DFT results

crystal, system, functional, remark, ground-state partial charge on Mo from Bader analysis [e], "net Bader charge of the core-ionized molybdenum atom, core-hole charge included [e]"
half-monolayer (2×1) phase of O in triply coordinated sites on Mo(110), "surface Mo atom (bonded to 2 O and 10 Mo, and to Cl of the adsorbate; 1.1 Å below the adsorbate-free surface's top heavy atom) beside reacted MoOCl4 (split into Cl3MoO (on Mo and O) and Cl (on Mo)), coverage 0.89 per nm²", r2SCAN on r2SCAN+rVV10 geometries, other products may be lower, 0.75, 0.29